Computed values

Crystal	Symmetry	Case	Functional	Mean distance to the closest neighbouring atom [Å]	Distance from gallium to the closest atom in its first coordination shell [Å]	Distance from Ga to its farthest first-shell neighbor [Å]
ordered In₀.₆Ga₀.₂Al₀.₂N	R3m	+3% equibiaxial strain in (101̄0), other strain components zero	r2SCAN	2.039	1.963	2.087